Calculated properties

r²SCAN run on TaZrSi (Pnma) finished: interband ε_2 averaged over 800–2500 nm = 34
r²SCAN run on Ga4RuLa (Pmma) finished: interband ε_2 averaged over 800–2500 nm = 24